Q: What does rVV10 give for C46H26Br6N8O12 [P-1] (at 3 GPa)?
A: The distance from carbon to the furthest atom in its first coordination sphere is 1.548 Å and the volume change is -12.54 %.

Q: What does DFT (r2SCAN) give for Sn4CSi3 [Amm2] (+1% biaxial strain in the (001) plane)?
A: The distance from carbon to the furthest atom in its first coordination sphere is 2.398 Å and the strain component in the direction normal to (001) is -0.901 %.

Task: estimate the r²SCAN+D3(BJ) result for C2H6Br5SeTa [Cmc21] (P = 4 GPa).
Answer: distance from carbon to the furthest atom in its first coordination sphere 1.086 Å and volume change -17.25 %

Task: estimate the r²SCAN+D3(BJ) result for CBr2Se4 [Pna21] (P = 1 GPa).
Answer: distance from carbon to the furthest atom in its first coordination sphere 1.852 Å and volume change -6.042 %

Task: estimate the r²SCAN+D3(BJ) result for C6H4S4 [P21/c] (at 1.5 GPa).
Answer: distance from carbon to the furthest atom in its first coordination sphere 1.349 Å and volume change -8.459 %

Task: estimate the HSE06+D3 result for C12H7NO3 [P-1] (at 1 GPa).
Answer: distance from carbon to the furthest atom in its first coordination sphere 1.444 Å and volume change -6.549 %

Q: What does r²SCAN+rVV10 give for CSe2 (carbon diselenide) [Cmce] (P = 6 GPa)?
A: The distance from carbon to the furthest atom in its first coordination sphere is 1.691 Å and the volume change is -26.05 %.

Task: estimate the DFT (r2SCAN) result for Ti2NbWC3 [Cm] (+1.2% biaxial strain in the (001) plane).
Answer: distance from carbon to the furthest atom in its first coordination sphere 2.210 Å and strain component in the direction normal to (001) -0.718 %

Task: estimate the HSE06+D3 result for C4OS5 [Pc] (P = 4 GPa).
Answer: distance from carbon to the furthest atom in its first coordination sphere 1.717 Å and volume change -21.54 %

Task: estimate the HSE06+D3 result for C5H6N2O4 [P-1] (P = 1.5 GPa).
Answer: distance from carbon to the furthest atom in its first coordination sphere 1.309 Å and volume change -8.119 %

Q: What does HSE06+D3 give for C5H5FIN [P21/m] (at 3 GPa)?
A: The distance from carbon to the furthest atom in its first coordination sphere is 1.365 Å and the volume change is -18.65 %.

Task: estimate the rVV10 result for C10H14N4NiO10 [P-1] (P = 2 GPa).
Answer: distance from carbon to the furthest atom in its first coordination sphere 1.501 Å and volume change -9.389 %

Task: estimate the HSE06+D3 result for C13H12N2O2 [P-1] (+2.4% biaxial strain in (001), no Poisson relaxation) (remark: doubtful: a label or description may not fit the structure that was computed).
Answer: distance from carbon to the furthest atom in its first coordination sphere 1.517 Å

Task: estimate the HSE06+D3 result for C7H5P [Pc] (P = 0.5 GPa).
Answer: distance from carbon to the furthest atom in its first coordination sphere 1.424 Å and volume change -5.400 %

Q: What does r²SCAN+D3(BJ) give for C34H20F4O2 [P-1]?
A: The distance from carbon to the furthest atom in its first coordination sphere is 1.457 Å.

Task: estimate the DFT (r2SCAN) result for Cr2C (dichromium carbide) [Fddd] (-3% (001) biaxial strain).
Answer: distance from carbon to the furthest atom in its first coordination sphere 2.158 Å and strain component in the direction normal to (001) 2.252 %

Q: What does HSE06+D3 give for C3BrN [P21/m] (at 2 GPa)?
A: The distance from carbon to the furthest atom in its first coordination sphere is 1.353 Å and the volume change is -16.33 %.

Q: What does r²SCAN+D3(BJ) give for C6H4BCl3N2Se [C2/m] (P = 6 GPa)?
A: The distance from carbon to the furthest atom in its first coordination sphere is 1.433 Å and the volume change is -20.05 %.

Task: estimate the HSE06+D3 result for C2N4O4Te3 [C2/c] (P = 3 GPa).
Answer: distance from carbon to the furthest atom in its first coordination sphere 1.420 Å and volume change -17.78 %

Task: estimate the DFT (PBEsol) result for CaC2 (calcium carbide) [P-1].
Answer: distance from carbon to the furthest atom in its first coordination sphere 1.260 Å

Task: estimate the DFT (r2SCAN) result for Hf5ZrC2P2 [Amm2] (-1.5% biaxial strain in the (100) plane).
Answer: distance from carbon to the furthest atom in its first coordination sphere 2.290 Å and strain component in the direction normal to (100) 1.028 %

Task: estimate the r²SCAN+D3(BJ) result for C18H12N4 [P-1] (P = 2 GPa).
Answer: distance from carbon to the furthest atom in its first coordination sphere 1.436 Å and volume change -11.60 %

Q: What does rVV10 give for C4Se6 [P21/c] (P = 2 GPa)?
A: The distance from carbon to the furthest atom in its first coordination sphere is 1.900 Å and the volume change is -8.706 %.

Q: What does DFT (r2SCAN) give for Nb2Ru2C3 [C2/m] (+1% (010) biaxial strain)?
A: The distance from carbon to the furthest atom in its first coordination sphere is 2.261 Å and the strain component in the direction normal to (010) is -0.773 %.

Q: What does HSE06+D3 give for C22F14 (perfluoropentacene) [C2/m] (P = 8 GPa)?
A: The distance from carbon to the furthest atom in its first coordination sphere is 1.393 Å and the volume change is -22.16 %.

Q: What does r²SCAN+D3(BJ) give for C14H10 [P21] (at 6 GPa)?
A: The distance from carbon to the furthest atom in its first coordination sphere is 1.439 Å and the volume change is -20.37 %.

Q: What does HSE06+D3 give for C4H20Cl6Ir2O6 [P-1] (under uniaxial strain of -3% in the [100] direction)?
A: The distance from carbon to the furthest atom in its first coordination sphere is 1.090 Å and the ⟨ε⊥⟩ is 0.763 %.

Q: What does rVV10 give for C23H11F5O2S2 [P-1]?
A: The distance from carbon to the furthest atom in its first coordination sphere is 1.533 Å.

Q: What does HSE06+D3 give for C8H26Al2N4 [P-1] (+2% (001) biaxial strain)?
A: The distance from carbon to the furthest atom in its first coordination sphere is 1.102 Å.

Task: estimate the rVV10 result for C22H18O2 [P-1] (P = 0.5 GPa).
Answer: distance from carbon to the furthest atom in its first coordination sphere 1.521 Å and volume change -3.570 %

Task: estimate the DFT (r2SCAN) result for HfZr5C6 [C2/m] (+0.75% biaxial strain in the (100) plane).
Answer: distance from carbon to the furthest atom in its first coordination sphere 2.372 Å and strain component in the direction normal to (100) -0.391 %

Task: estimate the HSE06+D3 result for C4H12Cl2PtS2 [P21/c] (P = 0.5 GPa).
Answer: distance from carbon to the furthest atom in its first coordination sphere 1.089 Å and volume change -4.087 %